- initially bare Ru(0001), after adsorbing 1.3 O per nm², 0.76 nm² cell: r2SCAN+rVV10 (remark: from a provisional projection) mean O-Ru ICOHP (added O bonded to 3 Ru, in an hcp hollow) -3.66 eV, mean O-Ru bond order ICOBI (added O bonded to 3 Ru, in an hcp hollow) 0.49